Computed values

| Formula | Space group | Functional | Result |
|---|---|---|---|
| Sr2NiRhZn6 | Fm-3m | r²SCAN | mean Bader charge on strontium atoms 1.40 e; mean Bader charge on nickel atoms -0.75 e; mean Bader charge on rhodium atoms -1.15 e; mean Bader charge on zinc atoms -0.15 e |
| CoIr2 | P-3m1 | r²SCAN | mean Bader charge on cobalt atoms 0.42 e; mean Bader charge on iridium atoms -0.21 e |
| In2TeSe2 | C2/m | r²SCAN+rVV10 | mean Bader charge on indium atoms 1.07 e; mean Bader charge on tellurium atoms -0.64 e; mean Bader charge on selenium atoms -0.75 e |
| RbTl2LaCl6 | R3 | r²SCAN+rVV10 | mean Bader charge on rubidium atoms 0.87 e; mean Bader charge on thallium atoms 0.76 e; mean Bader charge on lanthanum atoms 2.11 e; mean Bader charge on chlorine atoms -0.75 e |
| Y3InO | P1 | r²SCAN+rVV10 | mean Bader charge on yttrium atoms 1.23 e; mean Bader charge on indium atoms -2.00 e; mean Bader charge on oxygen atoms -1.53 e |
| InSnS2Br | P21/m | r²SCAN+rVV10 | mean Bader charge on indium atoms 1.41 e; mean Bader charge on tin atoms 1.08 e; mean Bader charge on sulfur atoms -0.96 e; mean Bader charge on bromine atoms -0.57 e |
| Cs4TlSbCl12 | I4_1/amd | r²SCAN+rVV10 | mean Bader charge on cesium atoms 0.87 e; mean Bader charge on thallium atoms 1.37 e; mean Bader charge on antimony atoms 2.33 e; mean Bader charge on chlorine atoms -0.60 e |
| Y3IrSn3 | C2/m | r²SCAN | mean Bader charge on yttrium atoms 1.61 e; mean Bader charge on iridium atoms -1.87 e; mean Bader charge on tin atoms -0.98 e |
| Cu10Zn | C2/m | r²SCAN | mean Bader charge on copper atoms -0.02 e; mean Bader charge on zinc atoms 0.24 e |
| RbNaTeF6 | P312 | r²SCAN | mean Bader charge on rubidium atoms 0.93 e; mean Bader charge on sodium atoms 0.91 e; mean Bader charge on tellurium atoms 2.74 e; mean Bader charge on fluorine atoms -0.76 e |
| Y2RuPt | P4/mmm | r²SCAN | mean Bader charge on yttrium atoms 1.63 e; mean Bader charge on ruthenium atoms -1.58 e; mean Bader charge on platinum atoms -1.68 e |
| skutterudite PrRu4Sb12 | - | r²SCAN | mean Bader charge on praseodymium atoms 1.62 e; mean Bader charge on ruthenium atoms -0.54 e; mean Bader charge on antimony atoms 0.04 e |